Calculated properties

- Ta2NiSe7 (C2/m): r2SCAN+rVV10 density 7.48 g cm⁻³, energy above the convex hull of competing phases 10 meV atom⁻¹, atomisation energy per atom 4.75 eV per atom, D(EF) 0.12 per eV per atom
- Rb2CN2 (C2/m): r2SCAN+rVV10 density 3.48 g cm⁻³, energy above the convex hull of competing phases -305 meV atom⁻¹, atomisation energy per atom 4.40 eV per atom
- LiNbO3-type ZnTiO3 (R3c): r2SCAN density 5.22 g cm⁻³, energy above the convex hull of competing phases 35 meV atom⁻¹, atomisation energy per atom 5.55 eV per atom; vs observed: ZnTiO3 (R-3): density 5.12 g/cm³ (298 K)
- RbFe2As2 (I4/mmm): r2SCAN density 5.05 g cm⁻³, energy above the convex hull of competing phases -84 meV atom⁻¹, atomisation energy per atom 3.56 eV per atom
- Mo13O33 (C2): r2SCAN density 4.88 g cm⁻³, energy above the convex hull of competing phases 30 meV atom⁻¹, atomisation energy per atom 5.71 eV per atom, D(EF) 0.29 per eV per atom
- alpha-NaFeO2-type SrHfN2, spin-unpolarized: r2SCAN density 8.56 g cm⁻³, atomisation energy per atom 6.03 eV per atom
- Co3Al2B2 (Cmmm), no spin: r2SCAN+rVV10 density 6.29 g cm⁻³, atomisation energy per atom 5.33 eV per atom, D(EF) 0.583 per eV per atom
- (SeF6)11(TeF6) (P-3): optB86b-vdW density 3.34 g cm⁻³, energy above the convex hull of competing phases 1 meV atom⁻¹
- NiAs-type BaO: r2SCAN+rVV10 density 6.30 g cm⁻³, energy above the convex hull of competing phases 9 meV atom⁻¹, atomisation energy per atom 5.36 eV per atom; vs observed: BaO (Fm-3m): cohesive energy 5.0837 eV per atom (0 K); BaO (rock salt, Fm-3m): density 6.001 g/cm³ (296 K, X-ray density)
- Mg2CdO3 (P-3m1): r2SCAN density 5.51 g cm⁻³, energy above the convex hull of competing phases 56 meV atom⁻¹, atomisation energy per atom 4.52 eV per atom
- WC-type HfS: r2SCAN density 10.21 g cm⁻³, energy above the convex hull of competing phases -149 meV atom⁻¹, atomisation energy per atom 6.35 eV per atom, D(EF) 0.06 per eV per atom
- Mn3Co20B6 (Fm-3m): r2SCAN density 8.23 g cm⁻³, energy above the convex hull of competing phases 44 meV atom⁻¹, atomisation energy per atom 5.01 eV per atom, D(EF) 0.75 per eV per atom